## MnAu<sub>14</sub>Ge (Amm2), neutral Mn<sub>Au</sub> center (site 6 of 7), 32-atom cell, from the pure elements
PET-OMat-S (machine-learned potential) results
formation enthalpy: -0.5 eV

## Nb<sub>2</sub>Ni<sub>2</sub>GeSi (Pmc2<sub>1</sub>)
vdW-DF-cx results
remark: doubtful: it includes the strain energy of another functional's geometry
formation energy: -0.6 eV atom⁻¹